DFT (PBEsol) gives vanadium on the S site in strontium sulphite [#11] (1 of 6 replaced) a ΔE_sub of -1.03 eV.
DFT (PBEsol) gives Ge on the Al site (Ge_Al) (next to 1 As and 3 Sb) in Al3Sb2As [#156] (1 of 12 replaced) a ΔE_sub of 1.05 eV.